Simulation summary

r2SCAN+rVV10 predicts that Hf0.5Zr0.5O2 in the tetragonal P42/nmc structure with Be replacing 3.12% of the cations, charge-balanced by vacancies on 1.56% of the O sites (fully relaxed, single Zr16Hf15BeO63 SQS) (remark: the tetragonal cell is distorted, and is tetragonal only on average; the cell is held, and may deform if free) has an effective frequency of the polar phonons of 219 1/cm.

r2SCAN+rVV10 gives tetragonal (P42/nmc) ZrO2 co-doped with 6.25 at.% Si and 6.25 at.% Sn (cation basis) (fully relaxed, single Zr28Si2Sn2O64 SQS) (remark: the tetragonal cell is distorted, and is tetragonal only on average; the cell is held, and may deform if free) an effective frequency of the polar phonons of 227 1/cm.